Simulation summary

Cu2ScTe3 [C2/m], (100) surface by r2SCAN+rVV10 -> surface energy 0.44 J/m2
tetragonal Ag2NbPd5 [I4/mmm] by r2SCAN meta-GGA -> product of λ and the phonons' mean square energy 39 meV², logarithmic mean energy of the phonons that couple in r2SCAN 14.1 meV